First-principles data

At the r²SCAN+rVV10 level, a 5-layer stack of WS2 in AbA BcB CaC AcA CbC stacking (stacking sequence read from the bottom up, capital letters denote anions) (remark: not checked against measurements) shows an interlayer binding energy per unit area per interface of 22.42 meV/Å^2, a potential step (top vacuum minus bottom vacuum) of -163.2 mV and a vertical 2D polarization (up is positive) of -1.445 pC/m.
At the r²SCAN+rVV10 level, the reaction O-H* + HfCp2Cl2 → O-Hf(C5H5)2Cl* + HCl (HfCp2Cl2 = dichlorobis(cyclopentadienyl)hafnium) at a full inhibitor layer of aniline (bound by aniline + OH* → C6H6N* + H2O; 4.2 per nm²) on amorphous HfO2 with 6.7 OH per nm² (1.19 nm² cell) (remark: not checked against measurements; from a constrained structure, not a true saddle; one patch of a glass that a learned potential made) shows a transition-state level, with the zero of energy at the separated reactants of 3.78 eV, an activation energy from the adsorbed state of 4.52 eV and a transition-state energy difference between the inhibited and uninhibited surfaces (inhibited − uninhibited, each at its best site) of 4.34 eV.
At the RPBE//rev-vdW-DF2 level, Co(CH₂CHCH)(CO)₃* → Co(CO)₃* + CH₂CHCH* on Co/Si-terminated CoSi(100) (remark: no saddle, as the path falls straight to the products; the top lies below the separated reactants or products) shows a ΔE_max of the proposed path vs. adsorbed reactant of -0.29 eV.
At the PBE0-D3(BJ)//ωB97X-D3(BJ) level, the ionizing collision of an electron with a free MoOBr₂ molecule producing MoBr₂ + O⁺ + 2e (remark: not checked against measurements) shows a thermodynamic threshold energy at 0 K of 20.25 eV.
At the harmonic transition-state theory on optB88-vdW//rev-vdW-DF2 level, the dissociation of adsorbed CCCHCHCCHO into adsorbed CCCHCHCCO and H on Mo(111) (remark: the same calculation in rev-vdW-DF2 missed its lab check on barriers) shows a log10 of the forward rate constant in s⁻¹ at 200 °C of 9.5, a log10 of the forward rate constant in s⁻¹ at 300 °C of 10.2, a log10 of the forward rate constant in s⁻¹ at 400 °C of 10.6 and a log10 of the site-normalized backward rate constant in s⁻¹ at unit coverages, 300 °C of 4.6.
At the HISS level, the Ca_Zr defect in monoclinic ZrO₂ [P2₁/c] (net magnetization 0 μB (q = 0), 1 μB (q = -1)) (remark: one charge is never the lowest (negative U); this method missed its lab check) shows a (1-/0) CTL above the VBM of 2.15 eV and a (1-/0) CTL below the CBM of 3.99 eV.
According to PBEsol + defect scattering theory, the Sb_Au defect in Au [Fm3̄m] has a dρ_0/dc (c → 0) of 6.51 μΩ cm per at.%.
At the LAK on r²SCAN geometries level, a hydroxyl's O at an O vacancy holding two H (charge +2) in amorphous InGaZnO₄ quenched at 3 K/ps (remark: such values missed their lab check; a learned potential made the glass; some sites include a lasting rearrangement of the glass) shows a ¹⁷O C_Q magnitude (mean of 7 sites) of 5.74 MHz, a ¹⁷O NMR quadrupolar coupling magnitude abs(C_Q), lowest of 7 sites of 4.30 MHz, a max abs(C_Q) of ¹⁷O over 7 sites of 7.09 MHz and a 1σ dispersion in the magnitude of C_Q (e²qQ/h) for ¹⁷O over 7 sites of 0.85 MHz.